First-principles data

CrVMoO7 [P-1], neutral Va_{Cr}, in the chromium-rich limit / r2SCAN+U / formation energy 9.32 eV
Sr4In2N [I4_1/amd], neutral Vac_{In}, in the indium-rich limit / DFT (r2SCAN) / formation energy 1.91 eV
stannite Cu2CdGeSe4, neutral Vac_{Se}, in the selenium-rich limit / DFT (r2SCAN) / formation energy 2.14 eV
MgAl2Si2 [P-3m1], neutral Si vacancy, Si-rich / DFT (r2SCAN) / formation energy 1.62 eV
Nb2Rh4Zn3 [C2/m], neutral Vac_{Zn}, 4i site at (0.34, 0, 0.44), Zn-rich conditions / DFT (r2SCAN) / formation energy 1.83 eV
Bi2O2(SO4) [C2/c], neutral Vac_{O}, Wyckoff position 8f (0.01, 0.25, 0.4), in the O-rich limit / DFT (r2SCAN) / formation energy 2.66 eV
Heusler Co2MnSi, neutral Vac_{Mn}, in the manganese-rich limit / DFT (r2SCAN) (remark: ends as Co on Mn's site beside a vacancy of Co) / formation energy 2.09 eV
MgHg2Se2S [Cmc21], neutral Mg vacancy, Mg-rich / r2SCAN+rVV10 / formation energy 4.53 eV
orthorhombic SrBi2Ta2O9 [Cmc2_1], neutral Vac_{Sr}, in the strontium-rich limit / DFT (r2SCAN) / formation energy 9.73 eV
MnRuRhSb [F-43m], neutral Sb vacancy, Sb-rich / DFT (r2SCAN) / formation energy 2.59 eV
CaY2S4 [Pnma], neutral Vac_{S}, S-rich chemical potential, lattice site 4c, frac. coords. [0.03, 0.25, 0.88] / DFT (r2SCAN) / formation energy 4.59 eV
BaSr3Ti4O12 [P4/mmm], neutral Vac_{O}, 2h position, fractional coordinates 0.5, 0.5, 0.25, under oxygen-rich conditions / DFT (r2SCAN) / formation energy 4.69 eV
pabstite (BaSnSi3O9), neutral Vac_{Ba}, in the barium-rich limit / DFT (r2SCAN) / formation energy 11.94 eV
wolframite-type MgWO4 [P2/c], neutral W vacancy, W-rich / DFT (r2SCAN) / formation energy 14.23 eV
Ti3VN4 [Cmmm], neutral Va_{V}, in the vanadium-rich limit / DFT (r2SCAN) / formation energy 2.06 eV
In2AsP [I-42d], neutral As vacancy, As-rich / r2SCAN+rVV10 / formation energy 3.09 eV